{"formula": "MgTiNb₂", "sg": "No. 194", "xc": "DFT (r2SCAN)", "density [g/cm³]": 5.75, "energy above competing phases [meV/atom]": 240, "cohesive energy [eV/atom]": 4.57, "states at Fermi level [per eV per atom]": 1.09}
{"formula": "In₂W₂O₅", "sg": "No. 14", "xc": "DFT (r2SCAN)", "density [g/cm³]": 8.45, "energy above competing phases [meV/atom]": 28, "cohesive energy [eV/atom]": 5.60, "states at Fermi level [per eV per atom]": 0.20}
{"formula": "BaCaS₂", "sg": "No. 59", "xc": "DFT (r2SCAN)", "density [g/cm³]": 3.57, "energy above competing phases [meV/atom]": 63, "cohesive energy [eV/atom]": 4.89}
{"formula": "Ti₇Ge", "sg": "No. 12", "case": "without spin polarization", "xc": "DFT (r2SCAN)", "density [g/cm³]": 5.06, "cohesive energy [eV/atom]": 4.75, "states at Fermi level [per eV per atom]": 0.969}
{"formula": "NbCrCo₂", "sg": "No. 156", "xc": "DFT (r2SCAN)", "density [g/cm³]": 8.34, "energy above competing phases [meV/atom]": 97, "cohesive energy [eV/atom]": 4.81, "states at Fermi level [per eV per atom]": 0.67}
{"formula": "CuSiO", "sg": "No. 63", "xc": "DFT (r2SCAN)", "density [g/cm³]": 4.22, "energy above competing phases [meV/atom]": 352, "cohesive energy [eV/atom]": 4.99, "states at Fermi level [per eV per atom]": 0.12}
{"formula": "La₃As₄", "sg": "No. 139", "xc": "r2SCAN+rVV10", "density [g/cm³]": 5.78, "energy above competing phases [meV/atom]": 235, "cohesive energy [eV/atom]": 4.91, "states at Fermi level [per eV per atom]": 0.55}
{"formula": "LaBiRuO₅", "sg": "No. 62", "xc": "r2SCAN+rVV10", "density [g/cm³]": 7.13, "energy above competing phases [meV/atom]": 121, "cohesive energy [eV/atom]": 5.44}
{"formula": "InGaV₂O₆", "sg": "No. 187", "xc": "r2SCAN+U", "density [g/cm³]": 5.59, "energy above competing phases [meV/atom]": 196}
{"formula": "Rb₈Cu₅Pd₇S₁₆", "sg": "No. 2", "xc": "r2SCAN+rVV10", "density [g/cm³]": 4.39, "cohesive energy [eV/atom]": 3.75}
{"formula": "SrAgAl", "sg": "No. 44", "xc": "DFT (r2SCAN)", "density [g/cm³]": 4.90, "cohesive energy [eV/atom]": 3.05, "states at Fermi level [per eV per atom]": 0.458}
{"formula": "AlTiN", "sg": "No. 109", "xc": "DFT (r2SCAN)", "density [g/cm³]": 4.16, "energy above competing phases [meV/atom]": 495, "cohesive energy [eV/atom]": 5.27, "states at Fermi level [per eV per atom]": 0.19}
{"formula": "RbBaFe₃O₆", "sg": "No. 20", "xc": "DFT (r2SCAN)", "density [g/cm³]": 3.97, "energy above competing phases [meV/atom]": 128, "cohesive energy [eV/atom]": 4.99}
{"formula": "ZnAu2GeS4", "sg": "I-4", "xc": "DFT (r2SCAN)", "density [g/cm³]": 5.83, "energy above competing phases [meV/atom]": 145, "cohesive energy [eV/atom]": 3.30}
{"formula": "Ba₃LaCuAs₄", "sg": "No. 14", "xc": "DFT (r2SCAN)", "density [g/cm³]": 5.30, "energy above competing phases [meV/atom]": 66, "cohesive energy [eV/atom]": 4.05}
{"formula": "InGaGeTe", "sg": "Pmma", "xc": "r2SCAN+rVV10", "density [g/cm³]": 5.42, "energy above competing phases [meV/atom]": 72, "cohesive energy [eV/atom]": 3.21, "states at Fermi level [per eV per atom]": 0.04}
{"formula": "ZnGeN2", "sg": "I-42d", "case": "no spin", "xc": "DFT (r2SCAN)", "density [g/cm³]": 6.09, "cohesive energy [eV/atom]": 4.06}
{"formula": "LaPtSi", "sg": "No. 109", "xc": "r2SCAN+rVV10", "density [g/cm³]": 9.11, "energy above competing phases [meV/atom]": -57, "cohesive energy [eV/atom]": 6.29, "states at Fermi level [per eV per atom]": 0.62}
{"formula": "Mg₁₁Ti₄O₁₆", "sg": "No. 5", "xc": "r2SCAN+U", "density [g/cm³]": 3.89, "energy above competing phases [meV/atom]": 57}
{"formula": "Rh₂PdPtIn₂Sb₂", "sg": "No. 10", "xc": "r2SCAN+rVV10", "density [g/cm³]": 10.48, "cohesive energy [eV/atom]": 4.66, "states at Fermi level [per eV per atom]": 0.355}
{"formula": "AlNbO₄", "sg": "No. 60", "xc": "DFT (r2SCAN)", "density [g/cm³]": 5.07, "cohesive energy [eV/atom]": 6.64}
{"formula": "BaSrCrRuO6", "sg": "P3m1", "xc": "DFT (r2SCAN)", "density [g/cm³]": 6.27, "energy above competing phases [meV/atom]": 16, "cohesive energy [eV/atom]": 5.46}
{"formula": "P₂Se₃", "sg": "No. 15", "case": "without spin polarization", "xc": "r2SCAN+rVV10", "density [g/cm³]": 3.72, "cohesive energy [eV/atom]": 3.08}
{"formula": "Fe₂NiCu", "sg": "No. 123", "xc": "DFT (r2SCAN)", "density [g/cm³]": 8.48, "energy above competing phases [meV/atom]": 75, "cohesive energy [eV/atom]": 4.45, "states at Fermi level [per eV per atom]": 0.55}